Calculated properties

## pristine TiN(100), surface Ti atom (bonded to 5 N, and to Cl of the adsorbate; 0.1 Å below the adsorbate-free surface's top heavy atom; one of 4 alike) beside the adsorbed product of the step Si2Cl6 → SiCl3* + SiCl3* (SiCl3 = trichlorosilyl), θ = 0.86 nm⁻²
r²SCAN ΔSCF on r²SCAN+rVV10 geometries results
remark: its lab check passed, but had no case like this; the product may have lower forms
Ti 2p3/2 CLS relative to the substrate component: 0.21 eV
Ti 2p3/2 CLS in the initial-state approximation, relative to the substrate peak: 0.32 eV
Ti 2p3/2 core-level shift from the substrate line (final-state part only): -0.11 eV